First-principles data

Task: estimate the optB88-vdW//rev-vdW-DF2 result for the reaction Ru(Me-amd)2(CO)2* + O* → Ru(Me-amd)2(CO)* + CO2* on Ru(0001) precovered with 5.0 O per nm² (1.59 nm² cell, Me-amd: N,N'-dimethylacetamidinate) (remark: the same calculation in rev-vdW-DF2 missed its lab check on clean surfaces' barriers; the barrier may be far too high, as the path may not begin at the reactant's lowest pose; a lower path, on which other bonds change too, may exist; the barrier may be too low, as DFT didn't follow the whole path; DFT didn't follow the whole path).
Answer: energy barrier measured from the isolated adsorbed reactants 2.67 eV

Q: What does r2SCAN meta-GGA give for an O atom (bonded to 1 Ga and 3 Zn; 3.06 Å from the defect) at interstitial H (charge -1; as H on metal; nearest metals Zn at 1.6 Å, Zn at 1.8 Å, Zn at 2.7 Å, Zn at 3.0 Å and Ga at 3.1 Å) in amorphous mixed oxide of indium, gallium and zinc in the atomic proportions 1:1:4 (remark: not checked against measurements; a learned potential made the glass; usually not the lowest form at this charge; without the cell's charged background, about 0.2 eV higher per unit of positive charge; with the core hole its sign may differ)?
A: The O 1s binding energy shift in the initial-state approximation, relative to the O mean in the pristine film is -0.06 eV and the initial-state chemical shift of the O 1s XPS binding energy from the same atom's defect-free value is 0.08 eV.

Q: What does HSE06//r2SCAN+rVV10 give for initially clean GaAs(110) with 2.2 adsorbed HCl molecules per nm² (cell area 1.35 nm²) (remark: r2SCAN+rVV10 missed its lab check on level shifts)?
A: The ΔE_vac vs. the unmodified surface (referenced to the potential deep in the slab) is 0.67 eV.

Q: What does ωB97M-V//r2SCAN+rVV10 give for the reaction Zr(HCOO)3* + F* → Zr vacancy + ZrF(HCOO)3(g) at a top Zr atom (originally bonded to 6 F; already out on the surface, 6.4 Å from its lattice site) on fluorinated monoclinic ZrO2(-111) surface at a F coverage of 18.0 nm⁻² (rebuilt surface, 1.33 nm² simulation cell) (remark: not checked against measurements; includes a rearrangement of the surface; the surface has many rebuilt forms, and lower ones may exist; the surface is metastable, as it has a lower form)?
A: The E_des of the etch product is 3.95 eV.

Q: What does HSE06 ΔSCF on r2SCAN+rVV10 geometries give for a surface Ga atom (bonded to 5 O, and to O of the adsorbate; 1.8 Å below the adsorbate-free surface's top heavy atom) beside the adsorbed product of the step O-GaMe2* + N2O → O-GaMe(OMe)* + N2 (earlier: GaMe3 binds at O-H and loses Me as CH4) on hydroxylated β-Ga2O3(010), with 5.8 terminal OH and 5.8 bridging OH per nm² (coverage 0.73 per nm²) (remark: its lab check passed, but had no case like this; its calibration, in a metal, may not carry over; the product may have lower forms)?
A: The EB(Ga 2p3/2) (adsorbate-free surface E_vac = 0, calibrated to one experimental line) is 1122.51 eV.

Q: What does LDA on rescaled PBEsol geometries give for the square-microfaceted, densely packed step (type A) on the (111) surface, terminated by Ti atoms, of TiN [Fm-3m] (stepped (223) surface, 12.0 Å terraces separated by unreconstructed monolayer-high steps, edge termination favored by PBEsol at the middle of the chemical potential range, least coordinated site N with 3 neighbors, 1.3 N atoms per period above the bulk-plus-terrace count) (remark: the same calculation in r2SCAN+rVV10 missed its lab check; the unreconstructed terrace may be unstable against steps)?
A: The step-edge formation energy per repeat (Δμ at the centre of the window between the elemental limits) is -647 meV, the ledge energy per unit length at the centre of the chemical potential window set by the pure elements is -218.8 meV/Å, the step formation energy per period in the Ti-rich limit (μ_Ti of pure Ti) is 2257 meV and the step formation energy per period in the N-rich limit (μ_N of pure N) is -3551 meV.

Q: What does r2SCAN on PBEsol geometries give for randomly distributed substitutional Ir on Ni sites in NiSi [Pnma] (defect-to-lattice-site ratio 3.1:100, corresponding to 6% of the nickel positions)?
A: The density of states at the Fermi level is 0.26 states/(eV atom).

Task: estimate the HSE06-D3(BJ)//r2SCAN+rVV10 result for the ligand transfer F* + Sn(acac)2 → acac* + SnF(acac), which hands acac to a top Al atom (originally bonded to 5 F) on alpha-AlF3 (01-12), 5-fold coordinated site (cell area 1.92 nm²) (remark: not checked against measurements).
Answer: energy of the most stable bound state found, relative to the separated reactants -4.11 eV and reaction energy from the most strongly bound state found to the separated products 2.64 eV